formula; symmetry; theory; result
half-Heusler ZrPdGe; -; MACE-MPA-0+D3(BJ) (machine-learned potential); bulk elastic modulus 149 GPa
trigonal Co2NiCu; P3m1, trigonal; r²SCAN; net magnetization 1.06 μB/atom